GGA-PBEsol predicts that CaMgAsI [Pmm2] (+2% (001) biaxial strain) has a largest Ca–ligand distance in the first coordination shell of 3.131 angstrom and a lattice strain perpendicular to the (001) planes of -2.912 %. GGA-PBE gives CaMgAsBr [Pmm2] (at 1 GPa) a largest Ca–ligand distance in the first coordination shell of 2.886 angstrom and a relative change in volume ΔV/V0 of -4.709 %. GGA-PBE gives BaCaSb₄ [Pm] (+0.8% (001) biaxial strain) a largest Ca–ligand distance in the first coordination shell of 3.639 angstrom and a lattice strain perpendicular to the (001) planes of -0.759 %. GGA-PBEsol gives CaTiCd4Sb4 [P2/m] (+1.2% uniaxial strain along [010]) a largest Ca–ligand distance in the first coordination shell of 3.761 angstrom and a mean transverse strain ε_trans of -0.492 %. GGA-PBEsol gives BaCaAu2Si2 [Pmm2] (-3% uniaxial strain along [001]) a largest Ca–ligand distance in the first coordination shell of 3.398 angstrom and a mean transverse strain ε_trans of 1.217 %. LDA gives CaCeCuO4 [Aem2] (+0.5% biaxial strain in the (001) plane) a largest Ca–ligand distance in the first coordination shell of 2.653 angstrom and a lattice strain perpendicular to the (001) planes of -0.459 %. r²SCAN predicts that PbCl2-type calcium fluoride has a largest Ca–ligand distance in the first coordination shell of 2.436 angstrom. r²SCAN predicts that Ca2OF2 [Cmmm] has a largest Ca–ligand distance in the first coordination shell of 2.444 angstrom. LDA gives Sr₂CaTi₃O₉ [Cmmm] (uniaxially strained by +2% along [010]) a largest Ca–ligand distance in the first coordination shell of 2.739 angstrom and a mean transverse strain ε_trans of -0.495 %. PBE+D3(BJ) gives CaCdBr₄ [P2/m] (uniaxially strained by +1.5% along [001]) a largest Ca–ligand distance in the first coordination shell of 2.909 angstrom and a mean transverse strain ε_trans of -0.448 %. GGA-PBEsol predicts that CaCl2-type calcium bromide [Pnnm] (-1.2% (100) biaxial strain) has a largest Ca–ligand distance in the first coordination shell of 2.888 angstrom and a lattice strain perpendicular to the (100) planes of 1.380 %. GGA-PBE predicts that EuCaMn₄P₄ [P2/m] (+0.8% (001) biaxial strain) has a largest Ca–ligand distance in the first coordination shell of 2.922 angstrom and a lattice strain perpendicular to the (001) planes of -0.454 %. GGA-PBEsol gives Ca2SrTi3O9 [Amm2] (-4.5% uniaxial strain along [100]) a largest Ca–ligand distance in the first coordination shell of 2.960 angstrom and a mean transverse strain ε_trans of 2.030 %. GGA-PBE gives CaAl₂HfO₆ [Imm2] (8 GPa) a largest Ca–ligand distance in the first coordination shell of 2.368 angstrom and a relative change in volume ΔV/V0 of -4.249 %. GGA-PBE predicts that BaCaCd4Sb4 [P2/m] (+3% uniaxial strain along [010]) has a largest Ca–ligand distance in the first coordination shell of 3.400 angstrom and a mean transverse strain ε_trans of -0.826 %. GGA-PBEsol gives CaAgZn [C2/m] (-0.75% (001) biaxial strain) a largest Ca–ligand distance in the first coordination shell of 3.802 angstrom and a lattice strain perpendicular to the (001) planes of 0.820 %. GGA-PBEsol predicts that CaMoO₃ [Cmcm] (-1.5% (001) biaxial strain) has a largest Ca–ligand distance in the first coordination shell of 2.517 angstrom and a lattice strain perpendicular to the (001) planes of 0.645 %. GGA-PBEsol gives Ca₂MgH₄P₂O₁₀ [P-1] (-2% (001) biaxial strain) a largest Ca–ligand distance in the first coordination shell of 2.698 angstrom and a lattice strain perpendicular to the (001) planes of 1.354 %. GGA-PBEsol gives CaYb [Pmmn] (-2.25% uniaxial strain along [100]) a largest Ca–ligand distance in the first coordination shell of 3.825 angstrom and a mean transverse strain ε_trans of 0.606 %. GGA-PBE predicts that BaCaAl₇Ga [P2] (-2% (010) biaxial strain) has a largest Ca–ligand distance in the first coordination shell of 3.558 angstrom and a lattice strain perpendicular to the (010) planes of 1.753 %.